Calculated properties

RbVH2Cl8 [P-1]
functional: r2SCAN+rVV10
volume: 23 Å³/atom